DFT results

Compound & Symmetry & Case & Theory & Remark & Result \\
\hline
amorphous oxide of In and Zn in the atomic ratio 1:2 & - & O atom (bonded to 3 Zn at 1.89 to 1.91 Å), quenched structure 2, no defects & HSE06 on r2SCAN geometries & such values missed their lab check; a learned potential made the glass & ¹⁷O QCC (C_Q) 4.06 MHz \\
silicon & - & C_Si–C_i, charge -1, spin 1/2, about C2v symmetry, nucleus: C with 1 C at 1.44 Å and 2 Si at 1.85 Å, part of the defect, 1.44 Å from the atom with the most spin & r2SCAN on HSE06 geometries & - & Voronoi atomic spin population ρ 0.025 electrons \\
the gas-phase reaction Al(N(CH3)2)(C2H5)2 → AlH(N(CH3)2)(C2H5) + C2H4 & - & - & CCSD(T)//PBE0-D3(BJ) & the same calculation in ωB97M-V missed its lab check on main-group barriers & ΔH‡(298 K), single step 164.6 kJ mol⁻¹ \\
oxygen-vacancy–fluorine complex near the interface of an amorphous HfO2 film on amorphous InGaZnO4 & - & 2.4 angstroms inside the InGaZnO4 (amorphous) from interface 1 & HSE06 & one site in one model; includes a wider rearrangement of the stack; a lower structure may be missing; not checked against measurements & energy required to remove the F atom to a free atom, with the Fermi level at the VBM of amorphous InGaZnO4 1.89 eV; energy released on binding a free F atom, with the Fermi level at mid-gap of amorphous InGaZnO4 3.21 eV; energy required to remove the F atom to a free atom, with the Fermi level at the CBM of amorphous InGaZnO4 4.52 eV \\
isolated neutral Sr–W atom pair & - & energetically most favorable electronic state identified & scalar-relativistic r2SCAN & - & energy gap between the two lowest electronic configurations found at 2.6 Å 0.31 eV; energy gap between the two lowest electronic configurations found at 2.8 Å 0.67 eV \\
gaseous Al(O2CH)2 & - & name: bis(formato)aluminium & CCSD(T)//ωB97X-D3(BJ) & not checked against measurements & VIE 7.62 eV; adiabatic ionization energy (AIE) 6.08 eV; E(neutral) − E(anion) with both at the neutral equilibrium geometry 0.52 eV; adiabatic electron affinity (anion optimises to a rearranged structure) 1.58 eV; vertical detachment energy of the isomerized anion 3.27 eV \\
isolated slab of 6 cation layers cut parallel to the (100) plane of β-Ga2O3 (space group C2/m) & - & 12.2 × 3.0 × 5.8 Å cell setting, 2×1 lateral supercell, uptake of 4 H2O per 35 Å² of each surface & r2SCAN+rVV10 & not checked against measurements; some molecules are loosely bound and turn easily; sensitive to the arrangement of H; the k-mesh can miss a band edge & EA (bulk band edge, mean of both faces) 3.77 eV \\
the gas-phase addition MoO2Cl2 + BH3 → MoH(O)(BH2O)Cl2 & - & - & ωB97X-D3(BJ) & - & change in entropy from reactants to products at 298 K and 1 bar -129.3 J/(mol K); ΔZPE_rxn 10.6 kJ mol⁻¹ \\
aqueous Si-Ge scission with HF2⁻ as the etching species (SiF3-GeH3 cluster for SiGe) & - & with 3 extra explicit water molecules and 1 M etchant, via an associative route & ωB97M-V/SMD//B3LYP-D4 & this method missed its lab check; the change with temperature is unreliable; ωB97M-V's barriers for Ge and SiGe are far above those from measured etch rates & ΔG‡ at 80 °C (maximum rise in G from the reactants or any prior minimum) 38.6 kJ mol⁻¹; common logarithm of the transition-state theory (TST) rate per bond per second in 1 molar etchant at 80 °C 7.2 \\
N at O's lattice site in an m-ZrO2(010) stack between TiN(001) electrodes, excess O 5.5 nm⁻² & - & mixed Ti/Zr site (1 Ti, 2 Zr), 0.7 Å from the electrode's outermost plane at interface 1, 9.2×10¹³ cm⁻² & GGA-PBEsol & one site in one model; the defect moves or rebonds away from this site; includes another atom's leaving its site; includes a wider rearrangement of the stack; only its sign was checked against measurements & change in electron barrier height, ΔΦB,n (positive = higher EWF) 0.02 eV \\
amorphous oxide of Ga and Zn in the atomic ratio 1:1 & - & O atom (bonded to 2 Ga and 1 Zn; 3.89 Å from the defect) at interstitial H (charge -1; as a hydroxyl; nearest metals Ga at 2.5 Å, Ga at 2.5 Å, Zn at 2.5 Å, Zn at 2.6 Å and Zn at 2.8 Å) & LAK on r2SCAN geometries & such values missed their lab check; a learned potential made the glass; metals trap two of the electrons, and in HSE06 such forms are almost never as stable as charge +1; the sign means little, as η is near 1 & ¹⁷O QCC (C_Q) -4.64 MHz \\
aqueous cleavage of the Si-Si bond of SiH2-SiH2 in the ring SiH2(SiH2)3 (a cluster model of amorphous silicon) by HF & - & with 3 extra explicit water molecules and 1 M etchant, via an associative route & PBE0-D3(BJ)/SMD//B3LYP-D4 & this method missed its lab check & ΔG‡ at 25 °C (maximum rise in G from the reactants or any prior minimum) 73.3 kJ mol⁻¹; common logarithm of the transition-state theory (TST) rate per bond per second in 1 molar etchant at 25 °C 0.0 \\
MnP-type palladium monosilicide & - & J ⟂ [100] within the (010) surface plane, single crystal, Fuchs-Sondheimer-type diffuse surfaces with p = 0 & r2SCAN + a Boltzmann size-effect model & not checked against measurements; its bulk resistivity comes from a calculation that missed its lab check & thin-film resistivity at 295 K and 5 nm thickness 27.9 μΩ-cm; thin-film resistivity at 295 K and 10 nm thickness 22.8 μΩ-cm; thin-film resistivity at 295 K and 20 nm thickness 19.7 μΩ-cm \\
bare TiN(100) & - & reaction RuO4 → RuO2* + O* + O* (in which further bonds part too), 1.16 nm² cell, gas at 10 Pa & transition-state theory on r2SCAN+rVV10 & this method missed its lab check on sticking probabilities; a higher saddle may lie on the way; a structure isn't fully relaxed; other bonds change too; the adsorbed molecule has a nearly broken bond; the product can fall back, so it assumes a further step that takes 1 s & log10 of the net turnover frequency in s⁻¹ at 150 °C, neglecting competing reactions -10.1; log10 of the net turnover frequency in s⁻¹ at 250 °C, neglecting competing reactions -8.1; log10 of the net turnover frequency in s⁻¹ at 350 °C, neglecting competing reactions -6.7; log10 of the net turnover frequency in s⁻¹ at 450 °C, neglecting competing reactions -5.7 \\
gas-phase reaction SiCl(CH3)3 + SiH3OSiOSiH3 → Si(CH3)3(SiCl(OSiH3)2) & - & second reactant: a molecular model of a twofold Si, which is a silylene; surface modeled: silica & PW6B95-D3(BJ)//ωB97X-D3(BJ) & not checked against measurements & H(products) − H(reactants) at 298 K -129.0 kJ mol⁻¹ \\
amorphous In-Zn oxide (In:Zn = 5:1) & - & In atom (bonded to 6 O; to 5 O without the defect; 2.99 Å from the defect) at interstitial H (charge -1; as a hydroxyl; nearest metals In at 2.4 Å, In at 2.6 Å, In at 2.6 Å, In at 2.9 Å and In at 3.0 Å) & r²SCAN & not checked against measurements; a learned potential made the glass; it may ionize in a larger cell; metals trap two of the electrons, and in HSE06 such forms are almost never as stable as charge +1; includes a lasting rearrangement of the glass; without the cell's charged background, about 0.2 eV higher per unit of positive charge; with the core hole its sign may differ & initial-state In 1s core-level shift (CLS) from the mean In binding energy in the defect-free film -0.05 eV; initial-state In 1s core-level binding energy shift relative to the same atom in the defect-free structure -0.32 eV \\
amorphous phase of HfO2 & - & reaction Hf-O + CH3OH → Hf-OCH3 + H-O of one molecule with one Hf-O bond, at one 2.12 Å bond picked as typical, with the attacked Hf bonded to 6 O, and the leaving O to 4 Hf at angles of 89°, 102° and 137° to the bond, in the product & r2SCAN+rVV10 & a learned potential made the glass; other bonds change too; the molecule falls apart with no barrier & Bader charge on the attacked Hf atom 2.59 e; leaving O Bader charge -1.31 e; QTAIM charge of the molecule's O atom -1.28 e; AIM charge on the hydrogen atom being transferred 0.62 e \\
gaseous [In(NCO)3]2 & - & - & PBE0-D3(BJ) & - & shortest center-to-ligand In-N distance 2.006 Å; longest In-N bond length, centre to ligand 2.191 Å; q_IAO of the central In 1.32 e; q_Bader(In), central atom 1.87 e; spacing between the two central atoms 3.361 Å \\
the reaction cyclo[CH2CH2CH2CH2CH]* → cyclo[CH2CH2CH2CHCH]* + H* on Ru(10-11) & - & - & r2SCAN+rVV10//rev-vdW-DF2 & not checked against measurements & energy of reaction with all species adsorbed separately -0.68 eV \\
the gas-phase reaction Pt(acac)2 → Pt(acac)(CH3) + CH3C(O)CHCO & - & acac: acetylacetonate & CCSD(T)//PBE0-D3(BJ) & not checked against measurements & 298 K enthalpy of reaction 309.3 kJ mol⁻¹ \\
magnesium & I4/mmm & DFT-r2SCAN optimised crystal structure & PBEsol + Boltzmann transport with a constant mean free path & not checked against measurements; in the main functional it relaxed into a higher symmetry; the lattice has imaginary phonons at 295 K in one or more functionals & three-axis average of the transverse orbital MR at a field-mean free path product of 100 T nm 0.99 %; three-axis average of the transverse orbital MR at a field-mean free path product of 1000 T nm 26 %; longitudinal orbital magnetoresistance Δρ/ρ at Bℓ = 100 T nm, averaged over three axes 0.59 %; longitudinal orbital magnetoresistance Δρ/ρ at Bℓ = 1000 T nm, averaged over three axes 17 % \\
amorphous Si3N4 with NH2 and NH surface densities of 4.3 and 4.3 nm⁻², respectively & - & F atom (in C2F3O2; bonded to C; one of 3 alike) of reacted CF3COOH (split into C2F3O2 (on Si) and H (on N)), adsorbate coverage of 0.86 per nm² & r2SCAN+rVV10 & one small patch, and a learned potential made the glass; the surface is metastable, as it has a lower form; other products may be lower & length of the F–C bond 1.34 Å; height above the topmost non-hydrogen atom of the adsorbate-free surface 2.6 Å \\
the Σ3 (11-1)/(-1-15)[1-10] asymmetric tilt grain boundary in fcc Ir & - & - & r²SCAN & this method missed its lab check & grain boundary energy per unit area 1.529 J m-2; interface excess volume per area 0.29 Å \\
amorphous indium gallium zinc oxide with an atomic ratio of In:Ga:Zn = 10:1:1 & - & Ga atom (bonded to 4 O; 2.35 Å from the defect) at interstitial H (charge +1; as a hydroxyl; nearest metals Ga at 2.4 Å, In at 2.6 Å, In at 2.9 Å, In at 3.1 Å and In at 3.3 Å) & LAK on r2SCAN geometries & such values missed their lab check; a learned potential made the glass; includes a lasting rearrangement of the glass & ⁷¹Ga C_Q 18.7 MHz \\